[r2SCAN+rVV10] HCOOH on the pristine bixbyite In2O3 (111) surface, coverage 0.56 × 10¹⁴ cm⁻², molecular state (remark: at best metastable, as a reacted form is lower in r2SCAN+rVV10; a bond of the surface opens): adsorption energy (negative if bound) = -1.15 eV
[RPBE//rev-vdW-DF2] H adatom on Ru(10-15) with 2.4 Me-amd per nm² preadsorbed, 1.69 nm² cell, Me-amd: N,N'-dimethylacetamidinate (remark: the same calculation in rev-vdW-DF2 missed its lab check on clean surfaces; the clean surface's cell may differ in width): change in adsorption energy from the clean surface (positive if weaker) = 0.11 eV
[HSE06 on r2SCAN+rVV10 geometries] monoclinic (P21/c) ZrO2 with Al on 6.25% of the cation sites and V on 6.25% of the cation sites, stress-free, one quasi-random Zr28Al2V2O64 cell (remark: not checked against measurements): calculated band gap (counting any defect levels) = 3.45 eV
[r2SCAN on r2SCAN+rVV10 geometries] Cl-terminated Si0.5Ge0.5(100)-(2×1) (one Cl per dimer atom), Si atom (in SiH3; bonded to 3 H, and to Cl of the surface) of reacted Si2H6 (split into ClH3Si (with Cl from the slab, with no bond to the surface) and SiH3 (on Ge)), adsorbate coverage of 0.82 per nm² (remark: one random arrangement of the alloy; other products may be lower): Bader charge of Si (ground state) = 2.67 e, Bader charge of Si (with the core hole, counting its charge) = 1.89 e, adsorbate's gain of Bader electrons with the core hole (which overstates the charge transfer) = 0.58
[GGA-PBEsol] Ti-substituted Pca2₁ Hf0.25Zr0.75O2, 3.12% of cation sites, zero stress, single Zr24Hf7TiO64 SQS cell, homogeneous polarization switching with polar and spacer layers interchanged (remark: the same calculation in r2SCAN+rVV10 missed its lab check; another path to the same state is lower; real films switch at far lower fields): intrinsic coercive field from the path's steepest slope (forward) = 15.3 MV/cm, intrinsic coercive field from the path's steepest slope (backward) = 15.4 MV/cm
[HSE] AlN, sulfur–vacancy complex (S_{N}–V_{N}), charge +1, spin 1/2, about C1 symmetry, nucleus: S with 4 Al at 2.21 to 2.27 Å, part of the defect, 2.27 Å from the atom with the most spin (remark: the isotropic part lacks core polarization): principal ³³S hyperfine value (smallest in size) = 1.84 MHz, principal ³³S hyperfine value (middle in size) = 2.02 MHz, principal ³³S hyperfine value (largest in size) = 2.27 MHz
[harmonic transition-state theory on rev-vdW-DF2] SiCl2* dissociation to SiCl* + Cl* on the Ni/Si termination of NiSi(111), Cl-precovered at 3.5 nm⁻², 1.16 nm² surface supercell (remark: this method missed its lab check on clean surfaces' barriers; the saddle has no imaginary mode on a rigid slab; the surface itself rearranges): log10 of the forward rate constant in s⁻¹ (200 °C) = 9.6, log10 of the forward rate constant in s⁻¹ (300 °C) = 10.1, log10 of the forward rate constant in s⁻¹ (400 °C) = 10.4, log10 of the backward rate constant in s⁻¹ (300 °C, per site at unit coverages) = 5.0
[r²SCAN] Cu replacing Si at the coincidence interface between Si-terminated CoSi2(111) and Si-terminated 3C-SiC(111), substitution at the most open Si site, coverage one solute per 1.10 nm², 9 and 13 surface cells matched, relative rotation 13.9°, SiC strained 1.5% and 1.5% (remark: not checked against measurements; an idealized interface, with no sites tried inside the SiC): segregation energy from a substitutional site in bulk CoSi2 (negative if bound) = 0.06 eV
[optB88-vdW//rev-vdW-DF2] reaction SiH3N(CH3)2* → N(CH3)2* + SiH3* on Co/Si-terminated CoSi(100) precovered with 3.2 Me-amd per nm², 1.56 nm² cell, Me-amd: N,N'-dimethylacetamidinate (remark: the same calculation in rev-vdW-DF2 missed its lab check on clean surfaces' barriers; the layer has a lower arrangement that the search missed; only an estimate, as no saddle converged): energy of the transition state relative to the gas-phase reactant = 1.28 eV
[r²SCAN] Si→C substitution at the coincident-site-lattice interface of C54 TiSi2(001) and TaN(0001) (WC type, Ta-terminated), Si site at 0.3 Å from the interface plane, coverage one atom per 1.38 nm², 7:19 matching of surface cells, rotation 4.2°, TaN strain -1.2% and -1.8%, lattice setting a ≤ b ≤ c (remark: not checked against measurements; an idealized interface, with no sites tried inside the TaN; the host has moments that may be an artifact): segregation energy from its most stable form, off the lattice sites beside an empty Si site, in bulk TiSi2 (negative if bound) = -1.57 eV
[r²SCAN] melt-quenched amorphous InGaZnO4 (quench rate 270 K/ps), O atom (bonded to 1 In, 1 Ga and 2 Zn; 3.86 Å from the defect) at an O vacancy with one H 2.3 Å away (charge -1; as H on metal; the missing O was bonded to 2 In and 2 Zn; the metals nearest to the vacant site are Zn at 1.6 Å, In at 1.8 Å, Zn at 1.9 Å, In at 2.3 Å and Ga at 3.4 Å) (remark: not checked against measurements; a learned potential made the glass; it may ionize in a larger cell; metals trap two of the electrons, and in HSE06 such forms are almost never as stable as charge +1; without the cell's charged background, about 0.2 eV higher per unit of positive charge; with the core hole its sign may differ): initial-state O 1s binding-energy shift (relative to its element's mean in the defect-free film) = 0.39 eV, initial-state O 1s binding-energy shift (relative to the same atom without the defect) = -0.13 eV
[rev-vdW-DF2] bilayer of H-MoSTe (Te-Mo-S from the bottom) on MoSe2 in AbA BcB stacking, sites labeled bottom to top, uppercase for anions and lowercase for cations, strained to the same lattice parameter (remark: not checked against measurements; sensitive to the choice of valence shells): interlayer spacing between the facing atomic planes = 3.389 Å
[r2SCAN with semicore states] amorphous In-Ga-Zn oxide (In:Ga:Zn = 4:1:1), O atom (bonded to 2 In and 1 Ga at 1.83 to 2.19 Å), defect-free, quenched sample 7 (remark: such values missed their lab check; a learned potential made the glass): quadrupole coupling C_Q of ¹⁷O = 3.73 MHz
[r2SCAN + T-matrix and Boltzmann transport] monoclinic HfO2, arsenic interstitial (As_{i}), [defect] = 1×10²⁰ cm⁻³, q = +3, ignoring scattering from mobile carriers (remark: this method missed its lab check on dopants that give free carriers; the defect's scattering is probably a little low; the host's anharmonic force constants fit less well than usual): mean phonon-defect scattering rate from the force-constant change alone (1.5 THz) = 7.2 ns⁻¹, mean phonon-defect scattering rate from the force-constant change alone (2 THz) = 28 ns⁻¹, mean phonon-defect scattering rate from the force-constant change alone (3 THz) = 120 ns⁻¹, mean phonon-defect scattering rate from the force-constant change alone (4 THz) = 150 ns⁻¹, mean phonon-defect scattering rate from the force-constant change alone (6 THz) = 170 ns⁻¹, mean phonon-defect scattering rate from the force-constant change alone (8 THz) = 200 ns⁻¹
[r²SCAN] interstitial O near the interface of orthorhombic Hf0.5Zr0.5O2(100) on amorphous SiO2, 0.5 Å into the amorphous SiO2 from interface 2, bonded to 1 O + 1 Zr at charge 0, bonded to 1 Hf + 1 Si + 1 Zr at charge -2, Fermi level at the VBM of orthorhombic Hf0.5Zr0.5O2, against O2 molecules (remark: one site in one model; the defect moves or rebonds away from this site; not checked against measurements): formation energy (charge -1) = 2.74 eV
[r2SCAN+rVV10] clean InN(0001)-(2×2) surface with In adatoms, reaction SiH2Cl2(g) → SiH2Cl* + Cl* (dissociative adsorption; SiH2Cl goes to the In adatom and Cl to the In rest atom) at an adatom and the nearest rest atom (bare In and bare In), surface cell area 1.30 nm²: zero-point correction to the activation barrier (from the adsorbed state) = -0.04 eV, zero-point correction to the transition-state energy (relative to the separated reactants) = -0.03 eV, zero-point correction to the adsorption energy before reaction = 0.01 eV
[ωB97M-V/SMD//B3LYP-D4] aqueous oxidation of the Si-H bond of Si(OSiH3)(SiH3)2-H (a cluster model of silicon's native oxide) by peracetic acid with HF, 3 additional explicit water molecules, 1 M preassociated etchant, stepwise oxidation (remark: this method missed its lab check): Gibbs energy barrier at 25 °C (largest rise from the reactants or any minimum reached first) = 109.5 kJ/mol, log10 of the Eyring rate per bond in s⁻¹ (25 °C, 1 mol/L of preassociated etchant) = -6.4
[rev-vdW-DF2] Rh(CH2CHCH2)(CO)2* → Rh(CH2CHCH)(CO)2* + H* on Rh(111) precovered with 7.9 O/nm², 1.01 nm² surface supercell (remark: this method missed its lab check on clean surfaces' barriers; the layer rearranges into a higher form than its reference, and a lower one may exist; the barrier may be too high, as the path starts above the reactants' lowest state; the search may have missed a lower arrangement of the layer): activation barrier from the adsorbed reactant = 1.60 eV
[r2SCAN with semicore states] amorphous Ga-Zn oxide (Ga:Zn = 2:1), Ga atom (bonded to 4 O at 1.82 to 1.92 Å) (the higher in coupling of 2 such), defect-free, quenched sample 7 (remark: such values missed their lab check; a learned potential made the glass): quadrupole coupling C_Q of ⁷¹Ga = -11.6 MHz
[ωB97X-D3(BJ)] the transition state of the gas-phase oxidative addition Rh(C2H4)2(acac) + HI → RhH(C2H4)2(acac)I, singlet path; acac: acetylacetonate: I-H distance (breaking bond) = 1.94 Å, I-H Mayer bond order (breaking bond) = 0.41, Rh-I distance (forming bond) = 2.81 Å, Rh-I Mayer bond order (forming bond) = 0.64, Rh-H distance (forming bond) = 1.61 Å, Rh-H Mayer bond order (forming bond) = 0.52
[RPBE] Hf in P6_3/mmc, #194, under uniaxial tension along [10-10], all other stress components relaxed: true tensile stress (at 1% tensile strain) = 1.41 GPa, true tensile stress (at 2.5% tensile strain) = 3.36 GPa, true tensile stress (at 5% tensile strain) = 6.18 GPa
[r²SCAN] cubic Sc2O3 in Ia-3, Zr on Sc's site next to a vacancy of Sc, in its lowest form at each charge (remark: not checked against measurements): lowest principal value of the elastic dipole (positive if it expands the crystal) (charge -2, Fermi level at the valence band top) = 6.8 eV, middle principal value of the elastic dipole (positive if it expands the crystal) (charge -2, Fermi level at the valence band top) = 8.0 eV, highest principal value of the elastic dipole (positive if it expands the crystal) (charge -2, Fermi level at the valence band top) = 15.4 eV
[LDA on r2SCAN+rVV10 geometries] freestanding rutile-type GeO2 (P42/mnm) nanosheet with (110) faces and a thickness of 6 cation layers, 2×1 cell, bare, 2 Sc_Ge + 1 V_O per 36 Å² cell, dopants in the second cation layer (remark: the same calculation in r2SCAN+rVV10 missed its lab check): segregation energy from the film's middle (negative if favorable) = -0.305 eV per Sc
[RPBE + dilute-defect thermodynamics] Al3Hf in I4/mmm, 0.2 at.% excess Hf, D022 structure (remark: the same calculation in r2SCAN missed its lab check on diffusion in compounds; a lower path may exist): effective activation energy at 300 °C of diffusion by the Hf interstitial, formation plus migration (in the basal plane) = 2.55 eV
[optB86b-vdW on r2SCAN geometries] Mo2C in Pbcn, Si migration by the vacancy mechanism, on Mo's site, paired with a vacancy of Mo, axes a < c < b (remark: not checked against measurements; activation energies built on it missed their lab check): migration barrier (along [001]) = 2.91 eV, upper bound on the migration barrier (in all three dimensions) = 2.91 eV, top of the highest hop in which the guest moves (above the lowest guest-vacancy pair) = 2.91 eV
[rev-vdW-DF2] H out-diffusion at the Ti(0001) surface, 1.9 H/nm², most stable site at 2.15–4.3 Å depth → most stable site at depth ≤ 2.15 Å (remark: this method missed its lab check; magnetic, but relaxed without spin): overall barrier (without zero-point energy) = 0.51 eV, zero-point correction to the barrier = 0 eV, rate prefactor (300 °C) = 9.3e+12 s⁻¹
[r2SCAN+rVV10] single Sb adatom on clean NiAl(110): distance to the nearest Ni atom (at the easiest hop's saddle) = 2.44 Å, height above the clean surface's outermost atom (at the easiest hop's saddle) = 2.02 Å, Bader charge (at the easiest hop's saddle) = -0.54 e, magnitude of its Hirshfeld spin moment (at the easiest hop's saddle) = 0.00 μB
[HISS] cubic CaF2, substitutional oxygen on the fluorine site (O_{F}), spin state with total moment 1 μB for defect charge 0 and 0 μB for defect charge -1: mass-weighted displacement ΔQ between the charge states (0/-1) = 3.01 amu^½ Å, largest displacement of an atom between the charge states (0/-1) = 0.21 Å
[r2SCAN on HSE06 geometries] baddeleyite (O2Zr), aluminum–hydrogen complex (Al_{Zr}–H_{i}), charge +1, spin 1/2, about C1 symmetry, nucleus: Al with 6 O at 1.88 to 2.17 Å, part of the defect, 2.95 Å from the atom with the most spin (remark: a lower, rearranged state exists; the isotropic part lacks core polarization): isotropic ²⁷Al hyperfine coupling a = -0.95 MHz, axial ²⁷Al hyperfine coupling b (A∥ = a + 2b) = 0.51 MHz
[r2SCAN+rVV10] a bilayer of ZrSSe (S-Zr-Se from the bottom) on GaSe with its upper layer shifted 7/12 of the cell's long diagonal from AbbA AbC stacking, sites lettered from the bottom, anions in capitals, strained to a common lattice, AbbA BcA is at 1/3 (remark: not checked against measurements): energy relative to AbbA BcA stacking = 18.14 meV per unit cell, interlayer spacing between the facing atomic planes = 3.263 Å, electrostatic potential step (vacuum above minus below) = -89.4 mV
[r²SCAN] Al2Au in Fm-3m, #225, free-standing (100) nanofilm (thickness 1.7 nm), 11 atomic layers thick, Al-terminated top and bottom, current in the [001] direction at 300 K (remark: not checked against measurements): ballistic conductance per width (Fermi level shifted by -0.2 eV) = 17.7 G₀/nm, ballistic conductance per width (Fermi level shifted by -0.1 eV) = 17.8 G₀/nm, ballistic conductance per width (Fermi level shifted by +0.1 eV) = 15.8 G₀/nm, ballistic conductance per width (Fermi level shifted by +0.2 eV) = 15.3 G₀/nm
[r²SCAN] Si in Fd-3m, Ru on Si's site at the Frank partial of interstitial type, Burgers vector 1/3⟨111⟩, line along ⟨110⟩, fault plane (111), core structure: 5/7 ring, with every atom fourfold, one defect per 15.4 Å of line: distance from Ru to its nearest atom (at the core, charge 0) = 2.23 Å, Löwdin charge of Ru (at the core, charge 0) = 0.11 e, distance of its best site from the core's centre (charge 0) = 0.9 Å, excess Voronoi volume of its best site in the clean core (charge 0) = -3.9 %